4H-SiC, Al substituting for C, k configuration on the C sublattice, M(q = +5) = 0 μ_B, M(q = +4) = 1 μ_B / DD-r²SCAN (remark: it has rearranged away from the named sites; an unsure charge correction; such values missed their lab check) / emission width at 0 K (electron capture at charge +5): 0.40 eV